First-principles data

## a free-standing (110) film of 8 cation layers cut from polar orthorhombic (Pca21) ZrO2, polar axis c, at -3% biaxial strain, bare
PBEsol on r2SCAN+rVV10 geometries results
remark: not checked against measurements; it may have no barrier to the lower form; only metastable
E_surf (mean of both faces, relative to the equally strained crystal): 1.69 J/m²
energy with respect to strain-free monoclinic bulk (P21/c): 579.7 meV per cation
unsigned vacuum potential jump ΔV_vac between opposite faces: 0.81 eV

## freestanding (110)-oriented monoclinic HfO₂ (P21/c) thin film with a thickness of 8 cation layers, nothing adsorbed on either face
r2SCAN+rVV10 results
remark: not checked against measurements
E_surf (mean of both faces): 1.90 J/m²
total energy relative to the bulk m-phase (P21/c): 561.5 meV per cation
unsigned vacuum potential jump ΔV_vac between opposite faces: 0.00 eV